DFT results

Q: What does r2SCAN meta-GGA give for an In atom (bonded to 5 O; 3.39 Å from the defect) at an O vacancy holding two H (charge +2; as one H on metal and a hydroxyl; the missing O was bonded to 2 Ga and 2 Zn; nearest metals Ga at 1.8 Å, Ga at 1.9 Å, Zn at 2.6 Å, Zn at 3.4 Å and Zn at 3.6 Å) in reduced-density amorphous InGaZnO$_{4}$ (ρ = 5.24 g cm⁻³) (remark: such values missed their lab check, which had only other elements; a learned potential made the glass; includes a lasting rearrangement of the glass)?
A: The ¹¹⁵In quadrupolar coupling constant C_Q is -248 MHz and the electric-field-gradient (EFG) asymmetry η is 0.62.